First-principles data

GGA-PBEsol run on orthorhombic BiAuCs2 in No. 63, substitutional Te on the Bi site (Te_Bi), 1/8 substitution (remark: doubtful) finished: net μ_spin per cell = 0.242 μ_B, maximum local spin moment = 0.016 μ_B
GGA-PBEsol run on monoclinic GaPd6Ca2 in No. 12, substitutional Zn on the Pd site (Zn_Pd) (11-fold site), 1/24 substitution finished: density of states within about 0.4 eV of the Fermi energy = 0.375 states/eV per atom